Computed values

Calculations on LaAuN (P4/nmm) with DFT (r2SCAN) yield a reflectance (450 nm) of 29 %, a reflectance (550 nm) of 35 %, a reflectance (633 nm) of 37 % and a reflectance (650 nm) of 37 %.
With DFT (r2SCAN), we obtain for La₂Mg₃Pd₂Al (Cm) a reflectance (450 nm) of 58 %, a reflectance (550 nm) of 62 %, a reflectance (633 nm) of 61 % and a reflectance (650 nm) of 61 %.
Calculations on Ca₂Ni₄SbAs₃ (P-4m2) with DFT (r2SCAN) yield a reflectance (450 nm) of 32 %, a reflectance (550 nm) of 40 %, a reflectance (633 nm) of 50 % and a reflectance (650 nm) of 52 %.
Calculations on IrAuSn₄ (P4/mmm) with DFT (r2SCAN) yield a reflectance (450 nm) of 50 %, a reflectance (550 nm) of 59 %, a reflectance (633 nm) of 59 % and a reflectance (650 nm) of 59 %.
With DFT (r2SCAN), we obtain for Mg2Pd4Au3 (C2/m) a reflectance (450 nm) of 53 %, a reflectance (550 nm) of 57 %, a reflectance (633 nm) of 61 % and a reflectance (650 nm) of 61 %.
With r2SCAN+rVV10, we obtain for La₄BBr₅ (C2/m) a reflectance (450 nm) of 15 %, a reflectance (550 nm) of 18 %, a reflectance (633 nm) of 17 % and a reflectance (650 nm) of 17 %.
Calculations on Ho₂Mo₂C₃ (C2/m) with DFT (r2SCAN) yield a reflectance (450 nm) of 42 %, a reflectance (550 nm) of 42 %, a reflectance (633 nm) of 44 % and a reflectance (650 nm) of 45 %.
Calculations on Ti₃Pt₂Si₃ (Cmcm) with DFT (r2SCAN) yield a reflectance (450 nm) of 48 %, a reflectance (550 nm) of 48 %, a reflectance (633 nm) of 52 % and a reflectance (650 nm) of 53 %.